DFT results

[r²SCAN] SrP2O6 in P-31m: computed direct band gap = 6.700 eV